DFT results

| formula | system | method | result |
|---|---|---|---|
| clean W(110) single-crystal surface | ordered monolayer of the amine C10H6F17N (R-NH2 → RNH2*, R = 1H,1H,2H,2H-perfluorodecyl), 2.36 molecules per nm², 1 per cell | rev-vdW-DF2 | number of gauche bonds in the tails 0 per cell; mean number of bonds to the surface 1 per molecule; bond length from the molecule's N to the surface's W 2.31 Å |
| bare monoclinic ZrO2(-111) | ordered monolayer of the thiol C8H18S (R-SH → RS* + H*, R = octyl, H* on a surface anion), 2.25 molecules per nm², 1 per cell | rev-vdW-DF2 | number of gauche bonds in the tails 0 per cell; mean number of bonds to the surface 2 per molecule; mean bond length from the molecule's S to the surface's Zr 2.75 Å |
| clean Cu(100) single-crystal surface | ordered monolayer of the alkyne C6H10 (R-C≡CH → RCC* + ½ H2, R = butyl), 5.26 molecules per nm², 2 per cell | rev-vdW-DF2 | number of gauche bonds in the tails 0 per cell; mean number of bonds to the surface 6 per molecule; mean bond length from the molecule's C to the surface's Cu 2.13 Å |
| clean α-Al₂O₃(0001) surface | ordered monolayer of the amine C18H39N (R-NH2 → RNH2*, R = octadecyl), 5.11 molecules per nm², 1 per cell | rev-vdW-DF2 | number of gauche bonds in the tails 0 per cell; mean number of bonds to the surface 1 per molecule; bond length from the molecule's N to the surface's Al 2.03 Å |